Calculated properties

Calculations on cleavage along a (111) plane doped with Hf at Cu sites in Cu in Fm-3m, no. 225 (hafnium sheet concentration 4.52/nm², equivalent to 1 in every 4 primitive planar cells, neutral supercell, to be split at an interlayer distance of 2.06 Å, Hf in the still intact crystal) with r2SCAN meta-GGA yield a partial charge on hafnium from Bader analysis of 1.46 e, a d_min(Hf-Cu) of 2.527 Å and a length increase ΔL perpendicular to the sheet of 0.26 Å.
With one-shot HSE06 on r2SCAN+rVV10 orbitals and geometries, we obtain for a freestanding ZrO2 membrane with (111) faces and 5 cation layers, derived from the polar oIII polymorph (Pca2_1) (polar axis along c, 1 H2O adsorbed on each surface and 1 H⁺ transferred from the positive to the negative surface per 46 Å² cell) (remark: not checked against measurements; sensitive to the arrangement of H; the k-mesh can miss a band edge) an IP of the P+ surface of 7.29 eV, an IP (P⁻ surface) of 7.26 eV, an electron affinity of the positive polar surface of 1.97 eV, a χ (P⁻ surface) of 1.95 eV and a calculated band gap (counting any surface states) of 5.31 eV.
Calculations on perovskite YAlO3 (stress-free, space group Pnma, pseudocubic axes a ≤ b ≤ c) with r2SCAN+rVV10 (remark: not checked against measurements) yield an average bond angle at anions shared by neighboring octahedra of 152.6 ° and a largest departure of a unit-cell angle from 90° of 1.5 °.
Calculations on the ligand exchange [Ga(H2O)6]³⁺ + I⁻ → [GaI(H2O)5]²⁺ + H2O in water with ωB97M-V/C-PCM//B3LYP-D4 with no outer waters (remark: the same calculation in ωB97M-V/SMD missed its lab check) yield a lg K for complex formation at 25 °C of 8.4.